{"compound": "monoclinic C8H10N2O2", "space_group": "P21", "method": "r²SCAN+rVV10", "b-axis hole effective mass [mₑ]": 3.4, "mh* along a [mₑ]": 5.2}
{"compound": "hexagonal AmRe3O12", "space_group": "P63/m", "method": "r²SCAN", "average QTAIM atomic volume of Am [Å3]": 16.3, "average QTAIM atomic volume of Re [Å3]": 12.1, "average QTAIM atomic volume of O [Å3]": 17.4}
{"compound": "Sr2TiIrO6", "space_group": "Fm-3m", "method": "r²SCAN", "reflectance (λ = 450 nm) [%]": 27, "reflectance (λ = 550 nm) [%]": 28, "reflectance (λ = 633 nm) [%]": 19, "reflectance (λ = 650 nm) [%]": 18}
{"compound": "monoclinic K2Tl2MnO6", "space_group": "C2/m", "method": "r²SCAN", "magnetic moment [μ_B/atom]": 0.00}